Task: estimate the r2SCAN result for La2RhPd3Ge4 (space group P-4m2).
Answer: 5d-projected local density of states at the Fermi level per eV per lanthanum atom 0.68, 4f-projected local density of states at the Fermi level per eV per lanthanum atom 0.076, 4d-projected local density of states at the Fermi level per eV per rhodium atom 0.96, 4d-projected local density of states at the Fermi level per eV per palladium atom 0.28, 4s-projected local density of states at the Fermi level per eV per germanium atom 0.045 and 4p-projected local density of states at the Fermi level per eV per germanium atom 0.42

Q: What does r2SCAN give for tetragonal ScFe<sub>4</sub>Ga<sub>8</sub> (space group I4/mmm, No. 139)?
A: The 3d-projected local density of states at the Fermi level per eV per scandium atom is 0.72, the 3d-projected local density of states at the Fermi level per eV per iron atom is 0.88, the 4s-projected local density of states at the Fermi level per eV per gallium atom is 0.035 and the 4p-projected local density of states at the Fermi level per eV per gallium atom is 0.16.